crystal & symmetry & case & functional & remark & top zone-centre optical mode [1/cm] \\
\hline
HgHI & P1 & - & HSE06+D3(BJ) & without LO-TO splitting & 4317 \\
L12 MnPt$_3$ & Pm$\bar{3}$m & +1.6% (110) biaxial strain & PET-OMat-S (machine-learned potential) & without LO-TO splitting & 195 \\